Simulation summary

B3LYP-D4/C-PCM predicts that the aqueous cleavage of the Ge-Ge bond of Ge(GeH3)(OH)2-GeH3 (a cluster model of germanium) by F⁻ (no further explicit waters, etchant at 1 mol/L, associative path) (remark: this method missed its lab check; with so few waters the barrier may be far off; ωB97M-V's barriers for Ge and SiGe are far above those from measured etch rates) has a free energy rise between the two structures that determine the ωB97M-V barrier (25 °C) of 72.3 kJ/mol. B3LYP-D4/C-PCM gives the reaction of HCl with Al(OH)2(H2O)–SbH2 (model compound for AlSb) that cleaves the Al–Sb linkage in aqueous solution (1 M pre-complexed etchant, +3 explicit H2O, new metal-ligand bond forms first) (remark: this method missed its lab check; the metal has fewer neighbors than in many solids, so may react far more easily than its film; the metal may hold too few waters; ωB97M-V's barriers on metals are below measured ones) a free energy rise between the two structures that determine the ωB97M-V barrier (25 °C) of 37.9 kJ/mol. B3LYP-D4/C-PCM gives Si-O cleavage by aqueous H2PO4⁻ etchant in a Si(OH)3-OB(OH)2 cluster model of BSG (borosilicate glass) (3 extra explicit H2O, [etchant] = 1 M, associative pathway) (remark: this method missed its lab check) a free energy rise between the two structures that determine the ωB97M-V barrier (25 °C) of 49.0 kJ/mol. B3LYP-D4/C-PCM gives the Br2-induced oxidation in water of the Ga–Sb linkage in a GaCl2(H2O)–SbH2 cluster representing GaSb (1 M etchant, +3 explicit H2O, multi-step oxidation) (remark: this method missed its lab check; a deeper minimum may come first, from which it would be higher; rough, as its top isn't a saddle; the metal has fewer neighbors than in many solids, so may react far more easily than its film; the metal may hold too few waters; ωB97M-V's barriers on metals are below measured ones) a free energy rise between the two structures that determine the ωB97M-V barrier (25 °C) of 9.9 kJ/mol. B3LYP-D4/C-PCM predicts that the SiF3-C2H5 cluster (modelling a low-k film, as deposited or after a plasma) undergoing Si-C bond cleavage by F⁻ in water (3 extra explicit H2O, [etchant] = 1 M, associative pathway) (remark: this method missed its lab check) has a free energy rise between the two structures that determine the ωB97M-V barrier (25 °C) of 140.5 kJ/mol. B3LYP-D4/C-PCM gives the reaction of the OH⁻ anion with SiF3–NHSi(CH3)3 (model compound for SiCN) that cleaves the Si–N linkage in water (3 extra explicit H2O, [etchant] = 1 M, associative pathway) (remark: this method missed its lab check; another path, with a much lower barrier, may be taken instead; ωB97M-V's Si-N barriers are far below those from measured etch rates) a free energy rise between the two structures that determine the ωB97M-V barrier (25 °C) of 41.3 kJ/mol. B3LYP-D4/C-PCM gives the aqueous oxidation of the Si-Si bond of SiH(OSiH3)2-SiH3 (a cluster model of silicon's native oxide) by H2O2 with F⁻ (microsolvated by 3 additional waters, 1 M etchant with its components preassociated, oxidation via a stepwise route) (remark: this method missed its lab check) a free energy rise between the two structures that determine the ωB97M-V barrier (25 °C) of 68.3 kJ/mol. B3LYP-D4/C-PCM predicts that Si–C bond cleavage in the SiC or SiCO cluster model SiF3-CH2CH2SiH3 by OH⁻ in aqueous solution (3 extra explicit H2O, [etchant] = 1 M, associative pathway) (remark: this method missed its lab check) has a free energy rise between the two structures that determine the ωB97M-V barrier (25 °C) of 157.2 kJ/mol. B3LYP-D4/C-PCM predicts that the H3PO4-driven Si-O bond-breaking step of Si(CH3)2-O within the low-k organosilicate model ring Si(CH3)2O(SiH2O), in water (3 extra explicit H2O, [etchant] = 1 M, associative pathway) (remark: this method missed its lab check) has a free energy rise between the two structures that determine the ωB97M-V barrier (25 °C) of 43.5 kJ/mol. B3LYP-D4/C-PCM predicts that aqueous HF/H3O⁺ cleavage of the Ge–Ge bond in Ge(GeH3)3–GeH3, a cluster model for germanium (cluster + 3 explicit waters, 1 mol dm⁻³ etchant as a preassociated complex, dissociative) (remark: this method missed its lab check; ωB97M-V's barriers for Ge and SiGe are far above those from measured etch rates) has a free energy rise between the two structures that determine the ωB97M-V barrier (25 °C) of 174.6 kJ/mol. B3LYP-D4/C-PCM gives the reaction of the HF2⁻ anion with Si(OSiH3)F2–OSiH3 (model compound for SiO2) that cleaves the Si–O linkage in water (no explicit water beyond the model, etchant concentration 1 mol·L⁻¹, associative mechanism) (remark: this method missed its lab check; with so few waters the barrier may be far off) a free energy rise between the two structures that determine the ωB97M-V barrier (25 °C) of 73.7 kJ/mol. B3LYP-D4/C-PCM predicts that the aqueous cleavage of the Si-Ge bond of Si(OH)-Ge at a corner of a ten-atom cage cut from silicon and capped with H, as on a (111) face, with Si elsewhere (a cluster model of SiGe) by HF2⁻ (3 further explicit waters, etchant at 1 mol/L, associative path) (remark: this method missed its lab check; rough, as its top isn't a saddle; ωB97M-V's barriers for Ge and SiGe are far above those from measured etch rates) has a free energy rise between the two structures that determine the ωB97M-V barrier (25 °C) of 73.5 kJ/mol. B3LYP-D4/C-PCM gives the aqueous Si-Si cleavage reaction between HF and the Si(OH)3-SiH2SiH3 cluster model of silicon (3 extra explicit H2O, [etchant] = 1 M, associative pathway) (remark: this method missed its lab check) a free energy rise between the two structures that determine the ωB97M-V barrier (25 °C) of 85.9 kJ/mol. B3LYP-D4/C-PCM gives the aqueous cleavage of the Si-N bond of Si(OSi(OH)3)(OH)2-NHSiH3 (a cluster model of nitride with silica on it) by HO2⁻ (keeping its O-O bond) (3 extra explicit H2O, [etchant] = 1 M, associative pathway) (remark: this method missed its lab check; ωB97M-V's Si-N barriers are far below those from measured etch rates) a free energy rise between the two structures that determine the ωB97M-V barrier (25 °C) of 61.6 kJ/mol. B3LYP-D4/C-PCM predicts that the aqueous cleavage of the Si-N bond of Si(NH2)2-NH in the ring Si(NH2)2NH(SiH2NH) (a cluster model of silicon nitride) by water (helped by H3PO4) (3 further explicit waters, etchant at 1 mol/L, associative path) (remark: this method missed its lab check; ωB97M-V's Si-N barriers are far below those from measured etch rates) has a free energy rise between the two structures that determine the ωB97M-V barrier (25 °C) of 15.4 kJ/mol. B3LYP-D4/C-PCM gives the aqueous cleavage of the Ge-Ge bond of GeH2-Ge on an edge of a ten-atom cage cut from germanium and capped with H, as on a (100) face (a cluster model of germanium) by HF2⁻ (direct reaction in 1 M etchant without forming an adduct, 3 extra explicit solvent waters) (remark: this method missed its lab check; rough, as its top isn't a saddle; ωB97M-V's barriers for Ge and SiGe are far above those from measured etch rates) a free energy rise between the two structures that determine the ωB97M-V barrier (25 °C) of 160.2 kJ/mol. B3LYP-D4/C-PCM gives the aqueous cleavage of the Ge-O bond of Ge(OGeH3)(OH)2-OGeH3 (a cluster model of GeO2) by H3PO4 (3 further explicit waters, etchant at 1 mol/L, associative path) (remark: this method missed its lab check) a free energy rise between the two structures that determine the ωB97M-V barrier (25 °C) of 21.8 kJ/mol. B3LYP-D4/C-PCM gives the aqueous oxidation of the Si-As bond of SiH2(OH)-AsH2 (a cluster model of arsenic-doped silicon) by H2O2 with HCl (3 further explicit waters, etchant at 1 mol/L, its parts already together, multistep oxidation) (remark: this method missed its lab check) a free energy rise between the two structures that determine the ωB97M-V barrier (25 °C) of 74.6 kJ/mol. B3LYP-D4/C-PCM gives the aqueous cleavage of the Nb-N bond of NbO(OH)2-NHNbO(OH)2 (a cluster model of the oxidised surface of a nitride of Nb) by water (3 further explicit waters, in pure water, hydrolysis) (remark: this method missed its lab check; the metal has fewer neighbors than in many solids, so may react far more easily than its film; the metal may hold too few waters; ωB97M-V's barriers on metals are below measured ones; forms with a further bridge, which can be much lower, were left out) a free energy rise between the two structures that determine the ωB97M-V barrier (25 °C) of 22.6 kJ/mol. B3LYP-D4/C-PCM gives Si–Si bond oxidation in Si(OH)3-Si(SiH3)3 (Si cluster model) by aqueous HO2⁻ (1 M etchant, +3 explicit H2O, multi-step oxidation) (remark: this method missed its lab check) a free energy rise between the two structures that determine the ωB97M-V barrier (25 °C) of 55.0 kJ/mol. B3LYP-D4/C-PCM predicts that the aqueous cleavage of the Si-O bond of SiF3-OSi(OH)3 (a cluster model of SiO2) by HF2⁻ (2 further explicit waters, etchant at 1 mol/L, associative path) (remark: this method missed its lab check) has a free energy rise between the two structures that determine the ωB97M-V barrier (25 °C) of 32.9 kJ/mol. B3LYP-D4/C-PCM gives the aqueous cleavage of the In-N bond of InF2(H2O)-NHIn(OH)2(H2O) (a cluster model of InN) by acid hydrolysis with H3O⁺ (3 further explicit waters, etchant at 1 mol/L, hydrolysis) (remark: this method missed its lab check; the metal has fewer neighbors than in many solids, so may react far more easily than its film; the metal may hold too few waters; ωB97M-V's barriers on metals are below measured ones; forms with a further bridge, which can be much lower, were left out) a free energy rise between the two structures that determine the ωB97M-V barrier (25 °C) of 84.5 kJ/mol. B3LYP-D4/C-PCM gives the aqueous cleavage of the Si-H bond of SiH3-H by F⁻ with NH4⁺ (associative mechanism, 3 additional explicit waters, preformed etchant complex at 1 mol/L) (remark: this method missed its lab check) a free energy rise between the two structures that determine the ωB97M-V barrier (25 °C) of 102.3 kJ/mol. B3LYP-D4/C-PCM gives the aqueous cleavage of the Ge-Ge bond of GeH3-GeH3 (a cluster model of germanium) by F⁻ with NH4⁺ (with 3 extra waters treated explicitly, 1 mol L⁻¹ preassembled etchant, direct pathway involving no adduct) (remark: this method missed its lab check; ωB97M-V's barriers for Ge and SiGe are far above those from measured etch rates) a free energy rise between the two structures that determine the ωB97M-V barrier (25 °C) of 157.1 kJ/mol.